Compound	System	Method	Remark	Defect-induced C 1s XPS binding energy shift in the initial-state approximation for the one atom of the highest-valued of 3 types located 3.0 Å from the center of the defect [eV]	Defect-induced initial-state C 1s binding-energy shift averaged over 3 atoms 3.1 Å from the defect center (lower-valued of 2 site types at that distance) [eV]	Change in C 1s binding energy on introducing the defect (initial-state model, single atom, higher in value of 2 kinds of site 3.1 Å from the defect centre) [eV]	Defect-induced Si 2p XPS binding energy shift in the initial-state approximation for the one atom of the lower-valued of 2 types located 3.1 Å from the center of the defect [eV]	Change in Si 2p binding energy on introducing the defect (initial-state model, single atom, higher in value of 2 kinds of site 3.1 Å from the defect centre) [eV]
SiO2 on (11-20)-oriented SiC (4H polytype)	C vacancy (charge +2; 2.2 Å into the 4H-SiC from the interface; nearest its centre are O at 0.3 Å, Si at 1.9 Å and Si at 1.9 Å) in a stack	PBEsol on HSE06 geometries	atoms' shifts narrowly missed their lab check; one small model of the interface; atoms move off their sites	1.45	0.74	0.95	0.87	1.02